Formula	Space group	System	Method	Remark	Result
bare GaN(10$\bar{1}$0) surface	-	ordered monolayer of the thiol C2H6S (R-SH → RS* + H*, R = ethyl, H* on a surface anion), 1-molecule cell, 3.04 molecules/nm²	BEEF-vdW on rev-vdW-DF2 geometries	this kind of calculation missed its lab check; such changes were mostly too negative	coating-induced work function change Δφ from the vacuum level shift under flat-band conditions -0.21 eV
SiO$_2$ on (001)-oriented Si$_{0.5}$Ge$_{0.5}$ strained to match the silicon lattice	-	Si atom (bonded to 1 H at 1.62 Å, 2 Si at 2.33 to 2.34 Å and 2 Ge at 2.37 to 2.58 Å; bonded to the added H; 8.9 Å into the Si0.5Ge0.5 from the interface) at interstitial H (charge -1; 7.9 Å into the Si0.5Ge0.5 from the interface) in a stack	PBEsol ΔSCF on HSE06 geometries	atoms' shifts narrowly missed their lab check; one small model of the interface; the alloy is an ordered stand-in; the frozen core made Si's shifts 12% too large in test molecules	ΔE$_B$(Si 2p) with respect to the mean E$_B$ inside the Si$_{0.5}$Ge$_{0.5}$ without the defect -0.41 eV; initial-state contribution to the Si 2p core-level shift relative to the mean line position inside defect-free Si$_{0.5}$Ge$_{0.5}$ -0.46 eV; Si 2p final-state shift vs. the average peak position in the interior of the pristine Si$_{0.5}$Ge$_{0.5}$ 0.05 eV
baddeleyite-type HfO$_2$	-	Y$_{\mathrm{Hf}}$-W$_{\mathrm{Hf}}$ pair, ground-state structure at each charge state q	r²SCAN	not checked against measurements	acceptor level (0/−) above E$_v$ 3.03 eV; pressure coefficient of the energy separation from the VBM up to the (0/-1) level 18 meV/GPa; d(E$_C$ − E$_T$)/dp, 0/-1 level -13 meV/GPa
TaN(100) (cubic, clean, distorted)	-	N atom (bonded to 2 C and Zr, and to Ta of the surface; N-C 1.47 to 1.48 Å, N-Zr 2.33 Å, N-surface Ta 2.33 Å; one of 2 alike) of intact adsorbed Zr(NEtMe)4, coverage 0.65 × 10¹⁴ cm⁻²	r2SCAN ΔSCF on r2SCAN+rVV10 geometries	not checked against measurements; the thin slab distorts; the surface is metastable, as it has a lower form; the slab is probably too thin, so it may be 0.4 eV off; the hole is probably overscreened in this small cell	core-level N 1s binding-energy shift (relative to N bonded to 2 C and Zr in gaseous Zr(NEtMe)4, after adding the adsorbate-free surface's work function) -0.29 eV; final-state (screening) part of the N 1s shift (relative to N bonded to 2 C and Zr in gaseous Zr(NEtMe)4, after adding the adsorbate-free surface's work function) -1.84 eV
tetragonal AlTiN$_2$	I4$_1$/amd	In$_{\mathrm{N}}$, chemically ordered alloy	PBEsol on r2SCAN geometries	not checked against measurements	heat of solution of indium (references: bulk In, N$_2$) 13.37 eV
gaseous Y(vinyl)3	-	name: trivinylyttrium	CCSD(T)//ωB97X-D3(BJ)	not checked against measurements	vertical ionization potential 8.80 eV; adiabatic ionization potential with rearrangement of the cation 5.28 eV; EA_ad 0.41 eV; negative-ion vertical detachment energy 0.84 eV
Si(100)-(2×1) with one Si–OH and one Si–H on every dimer (same-side OH ordering along the row)	-	reaction O-H* + O-Sn(NMe2)3* → (O)2Sn(NMe2)2* + HNMe2 (later ligand exchange; following O-H* + Sn(NMe2)4 → O-Sn(NMe2)3* + HNMe2; the grafted Sn is bonded to one O of the surface), simulation cell of area 1.18 nm²	r2SCAN+rVV10	may be largely strain	ZPE correction to the reaction energy, to the separated products 0.01 eV
SiH$_2$I$_2$* → SiHI$_2$* + H* step on Si-terminated CoSi$_2$(111) at a 1,4-diisopropyl-1,4-diazabutadiene (iPr-dad) precoverage of 0.7 nm⁻²	-	1.49 nm² cell, iPr-dad: 1,4-diisopropyl-1,4-diazabutadiene	r2SCAN+rVV10//rev-vdW-DF2	not checked against measurements	reaction energy with each species adsorbed separately -1.61 eV